Simulation summary

| compound | system | functional | remark | result |
|---|---|---|---|---|
| a-SiO₂ (4.1 OH/nm²) | reaction Ru(chd)(CO)3 → Ru(chd)(CO)2* + CO (Ru(chd)(CO)3 = tricarbonyl(1,3-cyclohexadiene)ruthenium) at a full inhibitor layer of (dimethylamino)trimethylsilane (bound by SiMe3(NMe2) + H* → SiC3H9* + C2H7N; 2.8 per nm²), supercell area 1.45 nm², p_gas = 10 Pa | transition-state theory on r2SCAN+rVV10 | not checked against measurements; a product has no bond to the surface, and might desorb; from a constrained structure, not a true saddle; one patch of a glass that a learned potential made; the slab has a lower form; with estimated vibrations | log10 of the net rate per site in s⁻¹, ignoring competing reactions (150 °C) -20.4; log10 of the net rate per site in s⁻¹, ignoring competing reactions (250 °C) -16.6; log10 of the net rate per site in s⁻¹, ignoring competing reactions (350 °C) -13.9 |
| non-crystalline Si₃N₄ with 4.3 surface NH₂ and 4.3 surface NH per square nanometer | reaction [C5H7O2]* + Ti(NMe2)4 → NMe2* + [C5H7O2]Ti(NMe2)3 (Ti(NMe2)4 = tetrakis(dimethylamido)titanium) at a full inhibitor layer of acetylacetone (enol) (bound by Hacac + NH2* → C5H7O2* + NH3; 3.4 per nm²), less one molecule per cell,, supercell area 1.16 nm², p_gas = 10 Pa | transition-state theory on ωB97M-V//r2SCAN+rVV10 | not checked against measurements; from a constrained structure, not a true saddle; its edge-sharing tetrahedra may be unusually reactive; one patch of a glass that a learned potential made; the final products' energy is unknown; the slab has a lower form; with estimated vibrations | log10 of the net rate per site in s⁻¹, ignoring competing reactions (150 °C) -42.4; log10 of the net rate per site in s⁻¹, ignoring competing reactions (250 °C) -35.1; log10 of the net rate per site in s⁻¹, ignoring competing reactions (350 °C) -30.1 |
| clean W(110) | reaction Mo(NtBu)2(NMe2)2 → Mo(NtBu)2(NMe2)* + NMe2* (Mo(NtBu)2(NMe2)2 = bis(tert-butylimido)bis(dimethylamido)molybdenum) at a full inhibitor layer of acetylacetone (enol) (bound by Hacac → C5H7O2* + ½ H2; 2.7 per nm²), less one molecule per cell,, supercell area 1.48 nm², p_gas = 10 Pa | transition-state theory on r2SCAN+rVV10 | not checked against measurements; a product has no bond to the surface, and might desorb; its electronic state is in doubt; the product can fall back, so it assumes a further step that takes 1 s; with estimated vibrations | log10 of the net rate per site in s⁻¹, ignoring competing reactions (150 °C) -12.6; log10 of the net rate per site in s⁻¹, ignoring competing reactions (250 °C) -14.0; log10 of the net rate per site in s⁻¹, ignoring competing reactions (350 °C) -14.9 |
| amorphous Al2O3 with 7.2 OH per nm² | reaction [C2H5O]* + MoCl5 → Cl* + [C2H5O]MoCl4 at a full inhibitor layer of ethanol (bound by EtOH + OH* → C2H5O* + H2O; 5.4 per nm²), 1.11 nm² cell, gas at 10 Pa | transition-state theory on HSE06-D3(BJ)//r2SCAN+rVV10 | not checked against measurements; from a constrained structure, not a true saddle; in the adsorbed product the ligand only bridges to the surface; one patch of a glass that a learned potential made; the slab has a lower form; with estimated vibrations | log10 of the net rate per site in s⁻¹, ignoring competing reactions (250 °C) 2.7; log10 of the net rate per site in s⁻¹, ignoring competing reactions (400 °C) 1.6; log10 of the net rate per site in s⁻¹, ignoring competing reactions (550 °C) 0.9 |
| clean Ru(0001) | reaction Ru(chd)(CO)3 → Ru(chd)(CO)2* + CO* (Ru(chd)(CO)3 = tricarbonyl(1,3-cyclohexadiene)ruthenium) at a full inhibitor layer of bis(dimethylamino)dimethylsilane (bound by SiMe2(NMe2)2 → SiC6H17N2* + ½ H2; 1.9 per nm²), supercell area 1.57 nm², p_gas = 10 Pa | transition-state theory on r2SCAN+rVV10 | not checked against measurements; from a constrained structure, not a true saddle; the inhibitors move aside, over an unknown barrier; the rate leaves out the wait in a deeper state, so may be far too fast; the top may be a constrained point on the way into the layer; with estimated vibrations | log10 of the net rate per site in s⁻¹, ignoring competing reactions (150 °C) -7.9; log10 of the net rate per site in s⁻¹, ignoring competing reactions (250 °C) -6.8; log10 of the net rate per site in s⁻¹, ignoring competing reactions (350 °C) -6.0 |
| a-HfO₂ (6.7 OH/nm²) | reaction Ru(tmm)(CO)3 → Ru(tmm)(CO)2* + CO (Ru(tmm)(CO)3 = tricarbonyl(trimethylenemethane)ruthenium) at a full inhibitor layer of (dimethylamino)trimethylsilane (bound by SiMe3(NMe2) + H* → SiC3H9* + C2H7N; 2.5 per nm²), supercell area 1.19 nm², p_gas = 10 Pa | transition-state theory on ωB97M-V//r2SCAN+rVV10 | not checked against measurements; a higher saddle may lie on the way; an unconfirmed saddle; one patch of a glass that a learned potential made; the separated products may be too high; with estimated vibrations | log10 of the net rate per site in s⁻¹, ignoring competing reactions (150 °C) -26.7; log10 of the net rate per site in s⁻¹, ignoring competing reactions (250 °C) -21.7; log10 of the net rate per site in s⁻¹, ignoring competing reactions (350 °C) -18.3 |